Simulation summary

butanal adsorbed on amorphous SiO2 with 4.1 F per nm², intact molecule, surface coverage 0.69 nm^-2; ωB97M-V//r²SCAN+rVV10 (remark: not checked against measurements; one small patch, and a learned potential made the glass; the surface is metastable, as it has a lower form; at best metastable, as a reacted form is lower in r2SCAN+rVV10); adsorption energy (negative if bound) -0.74 eV
a-InGaZnO4 (cooling rate 3 K/ps), H atom (of a hydroxyl; nearest O at 0.962 and 2.29 Å; its O has Zn at 1.99 Å (which has 4 O), In at 2.32 Å (6 O)) at interstitial H (charge -1; as a hydroxyl; nearest metals Zn at 2.5 Å, Ga at 2.7 Å, Ga at 2.8 Å, Zn at 2.8 Å and In at 2.9 Å); r2SCAN meta-GGA (remark: such values missed their lab check, which had only other elements; a learned potential made the glass; metals trap two of the electrons, and in HSE06 such forms are almost never as stable as charge +1); quadrupole coupling C_Q of ²H 0.311 MHz; field-gradient asymmetry η 0.01